DFT results

NH$_3$(a) → NH$_2$(a) + H(a) on the Mo(321) surface with a preadsorbed carbon density of 9.0 atoms/nm², 1.11 nm² of surface per periodic cell by rev-vdW-DF2 (remark: the surface itself rearranges; the search may have missed a lower arrangement of the layer; may include a further rebuilding of the surface) → N-H separation at the saddle point for the dissociating bond 1.34 Å, imaginary frequency of the transition state (magnitude, rigid slab) 1253 cm⁻¹, q$_{ads}$(TS), net Bader charge -0.29 e, ZPE correction to the forward barrier -0.18 eV
Mo(NH$_2$)Cl* → Mo(HCl)(NH)* on the Mo/N-terminated β-Mo$_2$N(001) surface by rev-vdW-DF2 → N-H separation at the saddle point for the dissociating bond 2.18 Å, Cl-H bond length in the transition state (forming bond) 1.33 Å, imaginary frequency of the transition state (magnitude, rigid slab) 377 cm⁻¹, q$_{ads}$(TS), net Bader charge -0.27 e, ZPE correction to the forward barrier -0.18 eV
Ti(NH$_2$)(HF)F$_3$* formation from Ti(NH$_3$)F$_4$* on N/Ti-terminated TiN(100) by rev-vdW-DF2 → N-H separation at the saddle point for the dissociating bond 2.75 Å, F-H bond length in the transition state (forming bond) 0.94 Å, imaginary frequency of the transition state (magnitude, rigid slab) 214 cm⁻¹, q$_{ads}$(TS), net Bader charge -0.77 e, ZPE correction to the forward barrier -0.08 eV
splitting of chemisorbed CNH into adsorbed CN and a hydrogen adatom on Si-terminated NbSi$_2$(10-12) by rev-vdW-DF2 (remark: the surface itself rearranges) → N-H separation at the saddle point for the dissociating bond 1.42 Å, imaginary frequency of the transition state (magnitude, rigid slab) 1100 cm⁻¹, q$_{ads}$(TS), net Bader charge -1.54 e, ZPE correction to the forward barrier -0.21 eV
Ta(NH$_2$)F$_3$* dissociation to Ta(NH)F$_3$* + H* over ε-TaN(10-11) with N termination by rev-vdW-DF2 → N-H separation at the saddle point for the dissociating bond 1.35 Å, imaginary frequency of the transition state (magnitude, rigid slab) 1243 cm⁻¹, q$_{ads}$(TS), net Bader charge -0.74 e, ZPE correction to the forward barrier -0.20 eV
splitting of chemisorbed HN(CH$_3$)$_2$ into adsorbed N(CH$_3$)$_2$ and a hydrogen adatom on Si-terminated TaSi$_2$(10-12) by rev-vdW-DF2 → N-H separation at the saddle point for the dissociating bond 1.61 Å, imaginary frequency of the transition state (magnitude, rigid slab) 930 cm⁻¹, q$_{ads}$(TS), net Bader charge -0.74 e, ZPE correction to the forward barrier -0.24 eV
NH$_2$N* → NHN* + H* on Rh(111) by rev-vdW-DF2 → N-H separation at the saddle point for the dissociating bond 1.42 Å, imaginary frequency of the transition state (magnitude, rigid slab) 1278 cm⁻¹, q$_{ads}$(TS), net Bader charge -0.39 e, ZPE correction to the forward barrier -0.24 eV
dissociation of adsorbed CHCHNH into adsorbed CHCHN and H on the Al/Ni-terminated NiAl(110) surface by rev-vdW-DF2 → N-H separation at the saddle point for the dissociating bond 1.51 Å, imaginary frequency of the transition state (magnitude, rigid slab) 1087 cm⁻¹, q$_{ads}$(TS), net Bader charge -1.67 e, ZPE correction to the forward barrier -0.19 eV
the reaction NH2* → NH* + H* on Ir(111) by rev-vdW-DF2 → N-H separation at the saddle point for the dissociating bond 1.36 Å, imaginary frequency of the transition state (magnitude, rigid slab) 1123 cm⁻¹, q$_{ads}$(TS), net Bader charge -0.35 e, ZPE correction to the forward barrier -0.19 eV
splitting of chemisorbed CH$_2$NH$_2$ into adsorbed CH$_2$NH and a hydrogen adatom on Si-terminated CoSi$_2$(111) by rev-vdW-DF2 → N-H separation at the saddle point for the dissociating bond 1.36 Å, imaginary frequency of the transition state (magnitude, rigid slab) 1080 cm⁻¹, q$_{ads}$(TS), net Bader charge -0.99 e, ZPE correction to the forward barrier -0.20 eV
NH$_2$* → NH* + H* on Ru(10-15) by rev-vdW-DF2 → N-H separation at the saddle point for the dissociating bond 1.51 Å, imaginary frequency of the transition state (magnitude, rigid slab) 1240 cm⁻¹, q$_{ads}$(TS), net Bader charge -0.60 e, ZPE correction to the forward barrier -0.24 eV
CH$_3$NH* → CH$_3$N* + H* on W(110) by rev-vdW-DF2 → N-H separation at the saddle point for the dissociating bond 1.19 Å, imaginary frequency of the transition state (magnitude, rigid slab) 413 cm⁻¹, q$_{ads}$(TS), net Bader charge -0.72 e, ZPE correction to the forward barrier -0.17 eV
NH$_3$(a) + Cl(a) → NH$_2$(a) + HCl(a) on tetragonal MoSi$_2$(112) (Si-terminated) by rev-vdW-DF2 → N-H separation at the saddle point for the dissociating bond 2.88 Å, H-Cl bond length in the transition state (forming bond) 1.30 Å, imaginary frequency of the transition state (magnitude, rigid slab) 240 cm⁻¹, q$_{ads}$(TS), net Bader charge -0.77 e, ZPE correction to the forward barrier -0.18 eV
the reaction NH* + O* → OH* + N* on Si-terminated C54-TiSi2(111) by rev-vdW-DF2 → N-H separation at the saddle point for the dissociating bond 1.30 Å, H-O bond length in the transition state (forming bond) 1.26 Å, imaginary frequency of the transition state (magnitude, rigid slab) 1287 cm⁻¹, q$_{ads}$(TS), net Bader charge -2.88 e, ZPE correction to the forward barrier -0.14 eV